Calculated properties

According to r2SCAN meta-GGA, YBiCu2Te4 (P2/m) has a mean distance d_avg of the 6 nearest atoms from the Bi site of 3.127 Å.